{"formula": "YbIn2Sb2", "sg": "P-3m1", "xc": "r2SCAN", "volume [Å³/atom]": 31}
{"formula": "In4PAs2Sb", "sg": "R3m", "xc": "LDA", "volume [Å³/atom]": 28}
{"formula": "Ta4AlGa3B4", "sg": "Cm", "xc": "SG4", "volume [Å³/atom]": 12}
{"formula": "Ag2CdSiSTe3", "sg": "Cm", "xc": "B3LYP", "calculated band gap [eV]": 1.2}
{"formula": "Mg2ZnTe3", "sg": "P6_3/mcm", "xc": "HSE06", "calculated smallest direct gap [eV]": 1.532}
{"formula": "VMo2", "sg": "I4/mmm", "xc": "HSE06", "density of states within about 0.2 eV of the Fermi level [states/eV per atom]": 0.367, "mean Fermi velocity [10⁵ m/s]": 8.528}
{"formula": "Eu10MgCd", "sg": "I4/mmm", "xc": "MACE-MPA-0 (machine-learned potential)", "remark": "without LO-TO splitting", "highest zone-center phonon [cm-1]": 162}
{"formula": "Mo6GaSi", "sg": "Pm-3", "xc": "r2SCAN", "volume [Å³/atom]": 15}